Calculations on Ti$_{3}$V$_{3}$C$_{5}$N (P4/mmm, No. 123) with HSE06 yield a largest local magnetic moment (spin contribution) of 1.238 Bohr magnetons.
With HSE06, we obtain for the (1 1 0) facet of Fe$_{2}$HfF$_{8}$ (I$\bar{4}$2m, No. 121) (7.0 Å slab) a largest local magnetic moment (spin contribution) of 3.565 Bohr magnetons.
Calculations on Ag2MnCr2S6 (C2/m) with HSE06 yield a largest local magnetic moment (spin contribution) of 3.481 Bohr magnetons.
With HISS, we obtain for a (100)-oriented film of RuIn$_{3}$ (thickness ≈ 10 Å, Tl substituted for the outermost In) a largest local magnetic moment (spin contribution) of 1.480 Bohr magnetons.
With r2SCAN, we obtain for molybdenum-site iridium (site 1 of 2) in beta′-MoO$_{3}$ (P2$_{1}$/c, No. 14) (on 1 of 8 sublattice sites) (remark: doubtful) a largest local magnetic moment (spin contribution) of 1.004 Bohr magnetons.
With RS-DDH, we obtain for antimony-site nickel in Sb$_{2}$Se$_{2}$Te (R$\bar{3}$m, No. 166) (on 1 of 26 sublattice sites) a largest local magnetic moment (spin contribution) of 1.375 Bohr magnetons.
With r2SCAN, we obtain for the (0 0 1) facet of In$_{2}$VO$_{5}$ (Cmcm, No. 63) (15.4 Å slab) a largest local magnetic moment (spin contribution) of 0.873 Bohr magnetons.
With BEEF-vdW, we obtain for MnBi$_{2}$GeS$_{6}$ (R3, No. 146) (remark: not the ground state; doubtful: the moment doesn't fit the electron count, so bands are partly filled on this k-mesh) a largest local magnetic moment (spin contribution) of 3.142 Bohr magnetons.
Calculations on MgCd$_{2}$CuO$_{4}$ (Cmmm, No. 65) with r2SCAN yield a largest local magnetic moment (spin contribution) of 0.634 Bohr magnetons.
With PBEsol+SOC, we obtain for Ba$_{2}$HoNbO$_{6}$ (Fm$\bar{3}$m, No. 225) (remark: doubtful) a largest local magnetic moment (spin contribution) of 3.718 Bohr magnetons and a maximum on-site orbital magnetic moment (absolute value) of 3.065 Bohr magnetons.
With HSE12, we obtain for the (11$\bar{2}$0) facet of CaRuO$_{3}$ (R$\bar{3}$c, No. 167) (11.0 Å slab) a largest local magnetic moment (spin contribution) of 1.302 Bohr magnetons.
With HSE06, we obtain for an atomically thin sheet of CrOCl (Pmmn, No. 59) (1L nanosheet) a largest local magnetic moment (spin contribution) of 2.938 Bohr magnetons.